formula & space group & system & theory & remark & surface energy [J/m²] \\
\hline
(010)-oriented Sr3As2 surface & Immm & 11.9 Å thick layer & r²SCAN & - & 0.45 \\
(101)-oriented ordered PbSe0.5Te0.5 surface & I41/amd & 11.2 Å thick layer & LAK & - & 0.21 \\
(11-20)-oriented Ti2Cr2CN3 surface & R-3m & 4.4 Å thick layer & GGA-PBEsol & - & 2.71 \\
(110)-oriented Sc4AsSe4 surface & I4/m & 12.0 Å thick layer & PET-OMat-S (machine-learned potential) & - & 0.78 \\
(100)-oriented CoNi2Si6 surface & C2/m & 7.6 Å thick layer & r²SCAN & - & 1.56 \\
(11-20)-oriented Cd2Zn2S3Te surface & R3m & 6.1 Å thick layer & GAM & doubtful: it includes the strain energy of another functional's geometry & 0.17 \\
(010)-oriented ordered Hg0.5Zn0.5S surface & Pmc21 & 20.7 Å thick layer & Stillinger-Weber (force field) & - & 0.61 \\
(110)-oriented Ga2GeSe surface & I-42d & 8.1 Å thick layer & HSE & - & 0.57 \\
CdSeO4 & Pmn21 & (100) surface, 13.1 Å film & MACE-MPA-0+D3(BJ) (machine-learned potential) & - & 0.56 \\
(11-20)-oriented Fe2PtNi surface & R-3m & 5.2 Å thick layer & EAM (force field) & - & 2.36 \\
(100)-oriented WRh2Cu surface & I4/mmm & 9.6 Å thick layer & r²SCAN & - & 2.84 \\
(010)-oriented Sc6ZnAl5 surface & Cmmm & 14.2 Å thick layer & SG4 & doubtful: it includes the strain energy of another functional's geometry & 1.51 \\
IrCo4Ag3 & P3m1 & (11-20) surface, 5.3 Å film & BLYP & doubtful: it includes the strain energy of another functional's geometry & 1.13 \\
(11-20)-oriented TiVN surface & P3m1 & 4.3 Å thick layer & PET-OMat-S (machine-learned potential) & - & 2.62 \\
(010)-oriented CaYPt2 surface & Amm2 & 9.6 Å thick layer & PET-OMAD-S (machine-learned potential) & - & 1.21 \\
(001)-oriented Y2PtSi surface & P21/m & 7.3 Å thick layer & r²SCAN & - & 1.32 \\
(10-11)-oriented Nb3W2Mo2 surface & R-3m & 3.8 Å thick layer & GGA-PBEsol & - & 3.46 \\
NbGa & I41/amd & (110) surface, 7.7 Å film & r2SCAN+SOC & doubtful: it includes the strain energy of another functional's geometry & 1.78 \\
(10-10)-oriented YScPd surface & P-62m & 12.2 Å thick layer & HSE & doubtful: it includes the strain energy of another functional's geometry & 1.25 \\
(010)-oriented HPbOI surface & Pnma & 8.3 Å thick layer & HSE & - & 0.17 \\
Sn2SSe2Te & Imm2 & (110) surface, 5.4 Å film & HSE & doubtful: it includes the strain energy of another functional's geometry & 0.20 \\
Ta3W2C5 & Immm & (010) surface, 8.8 Å film & HSE & doubtful: it includes the strain energy of another functional's geometry & 1.37 \\
(10-10)-oriented Mn2Rh3Sb surface & P-3m1 & 11.3 Å thick layer & r²SCAN & - & 1.76 \\
(110)-oriented MgYAu2 surface & P4/mmm & 4.8 Å thick layer & DFT-LDA & doubtful: it includes the strain energy of another functional's geometry & 1.04 \\
Pt4ZnAl3 & I4/mmm & (100) surface, 8.0 Å film & GGA-PBEsol & - & 1.62 \\
Ca2WO5 & C2 & (001) surface, 16.1 Å film & HSE & - & 0.64 \\
RaBiO2I & Cmcm & (100) surface, 6.2 Å film & GGA-PBEsol & - & 0.64 \\
(001)-oriented Li3Ba2TaN4 surface & C2/c & 14.4 Å thick layer & GGA-PBEsol & - & 0.91 \\
(010)-oriented SrBiO2Br surface & P21/m & 6.4 Å thick layer & r²SCAN & doubtful: the cell's symmetry or starting geometry may have kept it from a lower structure & 0.54 \\
(010)-oriented Ta3TiC3Si surface & Cm & 7.6 Å thick layer & r²SCAN & - & 3.13 \\
(010)-oriented BeCuGaSe3 surface & Cm & 3.8 Å thick layer & r²SCAN & - & 0.34 \\
(110)-oriented RhNi3Al4 surface & P4/mmm & 10.2 Å thick layer & BLYP & doubtful: it includes the strain energy of another functional's geometry & 1.05 \\